{"formula": "CCCCC(ads) → CCC(ads) + C2(ads) on Ru(0001)", "xc": "harmonic transition-state theory on optB88-vdW//rev-vdW-DF2", "remark": "the same calculation in rev-vdW-DF2 missed its lab check on barriers; the barrier may be too low, as DFT didn't follow the whole path", "log10 of the forward rate constant in s⁻¹ (200 °C)": -0.2, "log10 of the forward rate constant in s⁻¹ (300 °C)": 2.1, "log10 of the forward rate constant in s⁻¹ (400 °C)": 3.6, "log10 of the backward rate constant in s⁻¹ (300 °C, per site at unit coverages)": 1.2}